{"compound": "sphalerite-type CdSe", "system": "biaxially strained by +2% in the (001) plane", "method": "PBEsol", "remark": "without LO-TO splitting", "highest Γ-point phonon frequency [1/cm]": 165, "measured": "unstrained CdSe (zincblende, F-43m): zone-centre TO phonon 169 cm⁻¹ (300 K)"}
{"compound": "MgLiSn", "space_group": "F-43m", "system": "+1% [111] uniaxial strain", "method": "LDA", "atomic volume [Å³ per atom]": 21.1}
{"compound": "PtPdSi2", "space_group": "P21/m", "system": "+1.5% shear strain between [010] and [001]", "method": "PBE", "DOS within ~0.2 eV of EF [states/eV per atom]": 0.252, "strain energy Es [meV/atom]": 0.870, "σ_shear [GPa]": 1.212}
{"compound": "Fe7Co3Pd3Ni", "space_group": "P4mm", "system": "+1.2% biaxial strain in the (001) plane", "method": "MACE-MPA-0 (machine-learned potential)", "strain energy Es [meV/atom]": 1.024, "⟨σ∥⟩ (tension positive) [GPa]": 1.083}